First-principles data

When a surface Ti atom (bonded to 5 N, and to N of the adsorbate; 0.4 Å above the adsorbate-free surface's top heavy atom) beside intact adsorbed NH on bare TiN(100) surface (coverage 0.86 per nm²) is calculated with PBEsol ΔSCF on r2SCAN+rVV10 geometries (remark: its lab check passed, but had no case like this; its calibration, in a metal, may not carry over; a bond of the surface opens), the core-level Ti 2p3/2 binding energy (from the Fermi level, calibrated to one measured line) is 454.98 eV.

When a surface Ti atom (bonded to 5 O, and to O of the adsorbate; 1.6 Å below the adsorbate-free surface's top heavy atom; Ti-O 1.69 to 2.60 Å, Ti-adsorbate O 2.02 Å) beside the adsorbed product of the step OH* + MeSO3H → O3SMe* + H2O on hydroxylated anatase TiO2(001), with 4.7 terminal OH per nm² (coverage 0.78 per nm²) is calculated with PBEsol ΔSCF on r2SCAN+rVV10 geometries (remark: its lab check passed, but had no case like this; the real surface's full reconstruction is left out; its calibration, in a metal, may not carry over; the product may have lower forms; less sure for a transition metal in a compound), the core-level Ti 2p3/2 binding energy (from the vacuum level of the adsorbate-free surface, calibrated to one measured line) is 462.73 eV.